crystal	system	theory	remark	net s spin on the atom (in its PAW sphere) [electrons]	net p spin on the atom (in its PAW sphere) [electrons]
a-InGaZnO$_{4}$ (low density, 4.75 g/cc)	O atom (neighbours Ga at 1.90 Å (which has 3 O), In at 2.21 Å (6 O), In at 2.23 Å (5 O), Zn at 2.35 Å (4 O); 2.82 Å from the defect) at an O vacancy holding one H (charge 0; as H on metal; the missing O was bonded to 2 In, 1 Ga and 1 Zn; nearest metals In at 1.9 Å, In at 2.5 Å, Zn at 2.6 Å, Ga at 2.9 Å and Zn at 3.4 Å)	DFT (r2SCAN)	a learned potential made the glass; it may ionize in a larger cell; this form is never the stable one in HSE06	0.011	0.056